First-principles data

r2SCANh predicts that K2Pt4SeS5 [Cm] has a calculated smallest direct gap of 2.011 eV. rVV10 predicts that C6H4ClNO [P21] (at 1 GPa) has a calculated smallest direct gap of 0.774 eV.